Simulation summary

According to r²SCAN, Pd3AuSn2 (Pmc21) has an absorption of a small sphere in water (400 to 700 nm) of 23 μm²/μm³ and an absorption of a small sphere in water (700 to 1350 nm) of 5.1 μm²/μm³. According to r²SCAN, MgIn3 (Pm-3m) has an absorption of a small sphere in water (400 to 700 nm) of 3.6 μm²/μm³ and an absorption of a small sphere in water (700 to 1350 nm) of 0.84 μm²/μm³. According to r²SCAN, Hf6NbIn5 (Cmmm) has an absorption of a small sphere in water (400 to 700 nm) of 13 μm²/μm³ and an absorption of a small sphere in water (700 to 1350 nm) of 5.2 μm²/μm³. According to r²SCAN, Tb2RuB6 (Pbam) has an absorption of a small sphere in water (400 to 700 nm) of 11 μm²/μm³ and an absorption of a small sphere in water (700 to 1350 nm) of 3.1 μm²/μm³. At the r²SCAN level, LaIrSn2 (Cmcm) shows an absorption of a small sphere in water (400 to 700 nm) of 17 μm²/μm³ and an absorption of a small sphere in water (700 to 1350 nm) of 8.3 μm²/μm³. At the r2SCAN+rVV10 level, Ca6Bi2NS (Fm-3m) shows an absorption of a small sphere in water (400 to 700 nm) of 5.4 μm²/μm³ and an absorption of a small sphere in water (700 to 1350 nm) of 13 μm²/μm³. According to r²SCAN, Ca2Au3Ga4Ge (P-4m2) has an absorption of a small sphere in water (400 to 700 nm) of 20 μm²/μm³ and an absorption of a small sphere in water (700 to 1350 nm) of 4.7 μm²/μm³. At the r²SCAN level, Cu2GeTeSe2 (Imm2) shows an absorption of a small sphere in water (400 to 700 nm) of 10 μm²/μm³ and an absorption of a small sphere in water (700 to 1350 nm) of 5.1 μm²/μm³. According to r²SCAN, Y5Ru (P4/mmm) has an absorption of a small sphere in water (400 to 700 nm) of 20 μm²/μm³ and an absorption of a small sphere in water (700 to 1350 nm) of 6.3 μm²/μm³. According to r²SCAN, Bi3Ni18AsS16 (I4/mmm) has an absorption of a small sphere in water (400 to 700 nm) of 19 μm²/μm³ and an absorption of a small sphere in water (700 to 1350 nm) of 5.4 μm²/μm³. According to r2SCAN+rVV10, Ni3GaTe2 (P63/mmc) has an absorption of a small sphere in water (400 to 700 nm) of 17 μm²/μm³ and an absorption of a small sphere in water (700 to 1350 nm) of 9.9 μm²/μm³. According to r²SCAN, NdB4 (P4/mbm) has an absorption of a small sphere in water (400 to 700 nm) of 19 μm²/μm³ and an absorption of a small sphere in water (700 to 1350 nm) of 8.9 μm²/μm³. At the r2SCAN+rVV10 level, Ba2Pd3AgSb4 (P-4m2) shows an absorption of a small sphere in water (400 to 700 nm) of 24 μm²/μm³ and an absorption of a small sphere in water (700 to 1350 nm) of 8.4 μm²/μm³. At the r2SCAN+rVV10 level, La3As2S (Immm) shows an absorption of a small sphere in water (400 to 700 nm) of 9.6 μm²/μm³ and an absorption of a small sphere in water (700 to 1350 nm) of 15 μm²/μm³. According to r²SCAN, Sc2TiRh3 (Cmmm) has an absorption of a small sphere in water (400 to 700 nm) of 15 μm²/μm³ and an absorption of a small sphere in water (700 to 1350 nm) of 6.4 μm²/μm³. At the r²SCAN level, ZrFeP (P4/nmm) shows an absorption of a small sphere in water (400 to 700 nm) of 15 μm²/μm³ and an absorption of a small sphere in water (700 to 1350 nm) of 4.2 μm²/μm³.